Computed values

crystal, symmetry, method, remark, E_form [eV/atom], experiment
InGa2As2Sb, P3m1, PET-OMat-S (machine-learned potential), -, -0.17, -
Cd3S2Te, Imm2, DFT-LDA, doubtful: it includes the strain energy of another functional's geometry, -0.54, -
NiP2, Pnnm, GGA-PBEsol, -, -0.48, NiP2 (C2/c): formation enthalpy -40 kcal/mol (298 K)
TlMgBiBr6, P312, r2SCAN meta-GGA, -, -1.28, -
NbPtIn, F-43m, SCAN, -, -0.75, -
Cd2MgS2Se, Imm2, SCAN+rVV10, -, -1.02, -
AgGeBi, P3m1, AM05, doubtful: it includes the strain energy of another functional's geometry, 0.21, -
LaCuP, P6_3/mmc, GGA-PBEsol, -, -1.05, -
Sc4La3GaO12, P-1, HSE06 hybrid DFT, doubtful: it includes the strain energy of another functional's geometry, -3.27, -
V4NbGe4, I4/m, r2SCAN+SOC, -, 0.06, -
RhIr2Mg3, P4/mmm, rVV10, -, -0.38, -
Ti2PdN, R3m, PET-OMAD-S (machine-learned potential), -, -1.31, -
FeGeF6, R-3, GGA-PBEsol, -, -2.23, -
Lu3AgO6, P-1, SevenNet-l3i5 (machine-learned potential), -, -2.75, -
NaIn3P2Te2, P-4m2, PET-MAD-S 1.6 (machine-learned potential), -, -0.55, -
MgCd2SeTe2, Cm, r2SCAN-L, -, -0.76, -
Hf2RhAu, P4/mmm, PET-OMAD-S (machine-learned potential), doubtful: it relaxed to a cell whose proportions differ from the given one's by over 8%, -0.63, -
BaCa3O4, Cmmm, r2SCAN meta-GGA, -, -3.03, -
CsNaZrF6, P312, WC, doubtful: it includes the strain energy of another functional's geometry, -3.41, -
InGaS2, I4/mcm, HSE06 hybrid DFT, -, -0.68, -
LiLuPdSn, F-43m, r2SCAN meta-GGA, -, -0.83, -
Pd9AlSn2, P-3m1, HSE06 hybrid DFT, -, -0.70, -
LaZn3, P63/mmc, HSE06 hybrid DFT, doubtful: it includes the strain energy of another functional's geometry, -0.30, -
Ca3Sn, Pm-3m, HSE06 hybrid DFT, -, -0.48, -